Simulation summary

| crystal | space group | system | functional | remark | work function Φ [eV] |
|---|---|---|---|---|---|
| TaWMo4Al2 | R-3m | (11-20) surface, 4.4 Å film | r²SCAN | - | 4.47 |
| (110) ordered Hf0.25Ti0.75Si surface | Pmc21 | 8.3 Å thick film | r²SCAN | - | 3.73 |
| PtPd2Au | C2/m | (11-20) surface, 5.6 Å film | HSE | - | 5.35 |
| RuCoCu | - | (10-10) film, about 9 Å thick, with Pt for the outermost Cu | r²SCAN | doubtful | 4.81 |
| ordered W0.5Mo0.5 | - | (100)-oriented film, film thickness ~8 Å | rev-vdW-DF2 | - | 4.25 |
| (100) Nb8Ir surface | I4/mmm | 19.4 Å thick film | GGA-PBEsol | - | 3.85 |
| (0001) Au6AgSn8 surface | R-3 | 12.5 Å thick film | r²SCAN | - | 4.24 |
| LaYGeSe | R3m | (11-20) surface, 6.3 Å film | HSE | - | 3.41 |
| Zn2Al7 | P-31m | (10-10) surface, 8.5 Å film | r²SCAN+D3(BJ) | - | 3.89 |
| TaOsSb | - | (110)-oriented film, film thickness ~13 Å, plane indexed on the ordered lattice, P replacing the outermost Sb atoms | MGGAC | - | 4.19 |
| (11-20) Mg4IrPdIn2 surface | P-6m2 | 9.2 Å thick film | DFT-LDA | - | 3.86 |
| (11-20) AuCu5Sn6 surface | R-3 | 3.6 Å thick film | GGA-PBEsol | - | 4.37 |
| (110) TaMn2Si surface | Fm-3m | 6.2 Å thick film | r²SCAN | doubtful | 4.57 |
| WRu2Si | P4/mmm | (110) surface, 4.0 Å film | HSEsol+SOC | - | 4.85 |
| (100) BaSrCa2Sb2O surface | I4mm | 12.0 Å thick film | MS0 | - | 2.94 |
| (010) Ni3Cu surface | C2/m | 4.9 Å thick film | HSE | doubtful | 4.08 |
| (001) RbCuTe3 surface | C2/c | 11.5 Å thick film | vdW-DF3-opt2 | - | 4.91 |
| (10-11) ζ-V4C3 surface | - | 12.5 Å thick film | HSE | - | 4.77 |
| (001) rock-salt CrN surface | Fm-3m | 6.1 Å thick film | r²SCAN | not the ground state | 3.90 |
| LaNi4In6 | I-42m | (001) surface, 14.2 Å film | HSE | - | 4.26 |
| (001) ThPt2 surface | I4/mmm | 21.5 Å thick film | SOGGA | - | 3.54 |
| (110) Ba2As surface | Fm-3m | 8.2 Å thick film | vdW-DF2 | - | 1.32 |
| (0001) Sc4Co2Cu surface | R-3m | 7.0 Å thick film | r²SCAN | - | 2.84 |
| (001) Hf4TiN4 surface | I4/m | 4.5 Å thick film | r²SCAN | - | 2.82 |
| (11-20) TiNb3C2P2 surface | P3m1 | 4.9 Å thick film | r²SCAN+SOC | - | 4.21 |
| NbPdSi | P-62m | (10-10) surface, 14.8 Å film | GGA-PBEsol | - | 4.53 |
| (10-10) Li3PrSb2 surface | P-3m1 | 3.9 Å thick film | PBEsol+U+SOC | - | 3.15 |
| (100) Ag5Cu3 surface | I4mm | 5.9 Å thick film | WC | - | 4.32 |
| (110) Ni8In surface | I4/mmm | 10.7 Å thick film | r²SCAN | - | 4.71 |
| CoPTe | P21/c | (100) surface, 11.5 Å film | OFR2 | - | 4.70 |
| (010) TiAl5 surface | C2/m | 17.1 Å thick film | GGA-PBEsol | - | 3.98 |
| (110) Sc8PdCu2 surface | C2/m | 13.4 Å thick film | HSE | - | 3.06 |